Calculated properties

Task: estimate the transition-state theory on optB88-vdW//r2SCAN+rVV10 result for H2O adsorbed on a full inhibitor layer of (dimethylamino)dimethyl(octyl)silane (bound by SiMe2(nOct)(NMe2) → SiC11H26N* + CH3*; 1.3 per nm²) on bare W(110) slab (1.48 nm² cell, gas at 10 Pa) (remark: r2SCAN+rVV10 missed its lab check on layers' densities and losses).
Answer: log10 of the equilibrium fractional coverage by the intact molecule, ignoring reactions (250 °C) -9.9

Q: What does transition-state theory on HSE06-D3(BJ)//r2SCAN+rVV10 give for MoO2Cl2 adsorbed on chlorinated monoclinic HfO2(-111), with 2.3 terminal Cl and 6.9 bridging Cl per nm² (1.31 nm² cell) (remark: not checked against measurements; includes the strain of a crowded layer)?
A: The log10 of the rate constant of molecular desorption in s⁻¹ (150 °C) is 10.0, the log10 of the rate constant of molecular desorption in s⁻¹ (250 °C) is 11.3, the log10 of the rate constant of molecular desorption in s⁻¹ (350 °C) is 12.1 and the log10 of the rate constant of molecular desorption in s⁻¹ (450 °C) is 12.7.

Q: What does rev-vdW-DF2//r2SCAN+rVV10 give for tricarbonyl(trimethylenemethane)ruthenium adsorbed on a full inhibitor layer of (tert-butyl)(dimethylamino)dimethylsilane (bound by SiMe2(tBu)(NMe2) + H* → SiC6H15* + C2H7N; 0.7 per nm²) on methylated amorphous SiO₂ with 2.8 Si-CH₃/nm² and 1.4 OH/nm² (model of SiOCH) (1.45 nm² cell) (remark: not checked against measurements; one patch of a glass that a learned potential made; the slab may have a lower form)?
A: The molecular adsorption energy (negative if bound) is -0.52 eV.

Q: What does transition-state theory on rev-vdW-DF2//r2SCAN+rVV10 give for the reaction RuCpEt(CO)2 → Ru(C5H5)Et(CO)* + CO* (RuCpEt(CO)2 = dicarbonyl(cyclopentadienyl)(ethyl)ruthenium) at a full inhibitor layer of acetic acid (bound by AcOH → C2H3O2* + ½ H2; 5.6 per nm²) on clean TiN (100) facet (1.78 nm² cell, gas at 10 Pa) (remark: not checked against measurements; a product has no bond to the surface, and might desorb; an unconfirmed saddle; its electronic state is in doubt; the product can fall back, so it assumes a further step that takes 1 s; with estimated vibrations)?
A: The log10 of the net rate per site in s⁻¹, ignoring competing reactions (150 °C) is -37.9, the log10 of the net rate per site in s⁻¹, ignoring competing reactions (250 °C) is -33.8 and the log10 of the net rate per site in s⁻¹, ignoring competing reactions (350 °C) is -31.0.

Q: What does transition-state theory on rev-vdW-DF2//r2SCAN+rVV10 give for MoF6 adsorbed on bare Ru(101̄0) slab (0.92 nm² cell, gas at 10 Pa) (remark: this method missed its lab check on desorption; its electronic state is in doubt; r2SCAN+rVV10's magnetism here may be an artefact)?
A: The log10 of the equilibrium fractional coverage by the intact molecule, ignoring reactions (250 °C) is 0.0.